Crystal & Symmetry & Functional & Lowest optical phonon at the zone centre (negative if imaginary) [cm⁻¹] \\
\hline
Cd2Hg2SeS2Te & Pm & DFT (PBEsol) & 16.39 \\